LAK on r2SCAN geometries gives the nearest metal to an H on metal at an O vacancy holding two H (charge +2) in amorphous In-Ga-Zn oxide (In:Ga:Zn = 4:1:1) (remark: such values missed their lab check, which had only other elements; a learned potential made the glass; some sites aren't minima in HSE06; some sites include a lasting rearrangement of the glass) a site-averaged magnitude of C_Q for ¹¹⁵In (6 sites with In in that position) of 177 MHz, a ¹¹⁵In nuclear quadrupole coupling constant C_Q (absolute value, minimum over 6 indium sites) of 102 MHz, a highest absolute value of C_Q(¹¹⁵In) across 6 sites occupied by indium of 281 MHz, a 1σ spread in the magnitude of C_Q(¹¹⁵In) across 6 In sites of 86 MHz, a mean magnitude of the nuclear quadrupole coupling constant C_Q of ¹¹⁵In over the 3 sites bonded to 4 O and 1 H of 249 MHz and a mean magnitude of the nuclear quadrupole coupling constant C_Q of ¹¹⁵In over the 3 sites bonded to 5 O and 1 H of 105 MHz.
RPBE on r2SCAN geometries predicts that zirconium interstitial in amorphous TaC (relaxed from the largest voids, mean over sites) (remark: the same calculation in r2SCAN missed its lab check; a learned potential made the glass; the glass settled further at some sites; single hops understate the barrier to diffusion) has a smallest single-jump activation barrier of 2.46 eV.
a collision-limit estimate on CCSD(T)//PBE0-D3(BJ) with Lindemann falloff predicts that the gas-phase reaction Zn(C2H5)2 → Zn(C2H5) + C2H5 (remark: not checked against measurements) has an upper bound on the rate constant as log10(k/s⁻¹), 300 °C, 100 Pa N2 of -7.0.
r2SCAN ΔSCF gives an arsenic–tin defect pair (As_Ga–Sn_Ga) in zinc blende gallium(III) arsenide (charge +1, atom: As with 3 As at 2.46 Å and 3 Ga at 3.09 Å, part of the defect) (remark: such values missed their lab check; one k-point can split like atoms by about 0.3 eV) an As 3d core-level binding energy shift from the defect-free crystal of 1.08 eV, an initial-state contribution to the As 3d core-level shift relative to the perfect crystal of 1.26 eV and a final-state contribution to the As 3d core-level shift relative to the perfect crystal of -0.18 eV.
DFT (r2SCAN) gives V_O near the SiO2/polar-face 4H-SiC interface (model 3) (0.6 Å into the amorphous SiO2 from interface 2, the C face, (000-1), of 4H-SiC against SiO2, total charge 0, reaction: Si-C + HF → Si-F + H-C) (remark: one path at one site in one model; may include a change elsewhere in the stack; not checked against measurements) an E_a,fwd of 2.50 eV, an energy of the transition state relative to the final state of 3.33 eV and a reaction energy, ΔE of -0.83 eV.
DFT (PBEsol) gives rock salt AlN with Mg on 16.7% of the cation sites and Sn on 16.7% of the cation sites (stress-free, one quasi-random Al32Mg8Sn8N48 cell) (remark: not checked against measurements) an a of 4.199 Å.
rev-vdW-DF2 gives adsorbed WCl6 on tetragonal WSi2(112) (Si termination, Si precoverage 14.5 nm⁻²) (1.24 nm² cell) (remark: this method missed its lab check on clean surfaces; the layer rearranges into a lower form than its reference; an adsorbed state may be short-lived; the search may have missed a lower arrangement of the layer) a surface binding energy of the adsorbate, E_b (negative if bound) of -2.20 eV and an adsorption energy relative to that on the clean surface (positive = destabilized) of 0.06 eV.
PBEsol on rescaled r2SCAN geometries (VASP) predicts that N on P's site at the coherent twin boundary on (111) in GaP (space group F-43m) (a rotation twin, charge 0, relative to its site in the bulk) (remark: not checked against measurements) has a site energy ΔE in a hexagonal (h) stacking environment, 1.2 Å from the centre of the planar defect towards the cation-terminated face of 0.006 eV, a site energy at 2.0 Å from the fault center toward the anion face (cubic stacking) of 0.017 eV and a site energy at 5.1 Å from the fault center toward the anion face (cubic stacking) of 0.000 eV.